First-principles data

We ran transition-state theory on ωB97M-V//r²SCAN+rVV10 on the reaction O-[C2H6ClSi]* + Ru(EtCp)2 → O-Ru(EtCp)* + [C2H6ClSi]EtCp (Ru(EtCp)2 = bis(ethylcyclopentadienyl)ruthenium) at a full inhibitor layer of dichlorodimethylsilane (bound by SiMe2Cl2 + H* → SiC2H6Cl* + HCl; 2.8 per nm²), less one molecule per cell, on amorphous SiO2 with 4.1 OH per nm² (1.45 nm² cell, gas at 10 Pa) (remark: not checked against measurements; from a constrained structure, not a true saddle; one patch of a glass that a learned potential made; the slab has a lower form; with estimated vibrations) and found that its log10 of the net rate per site in s⁻¹, ignoring competing reactions (150 °C) is -35.3, its log10 of the net rate per site in s⁻¹, ignoring competing reactions (250 °C) is -28.0 and its log10 of the net rate per site in s⁻¹, ignoring competing reactions (350 °C) is -23.0.